Computed values

At the HSE06 ΔSCF on r2SCAN+rVV10 geometries level, a surface N atom (bonded to 3 Si, and to Zr of the adsorbate; 0.3 Å below the adsorbate-free surface's top heavy atom) beside reacted ZrCl4 (split into Cl2Zr (on N and Si) and 2 × Cl (on Si)) on bare β-Si3N4(10-10) (coverage 0.76 per nm²) (remark: its lab check passed, but had no case like this; other products may be lower) shows a binding energy Eb of the nitrogen 1s level with respect to the vacuum level of the surface without adsorbates (calibrated to one measured line) of 404.59 eV and a N 1s relative binding energy (substrate line set to zero) of 1.00 eV.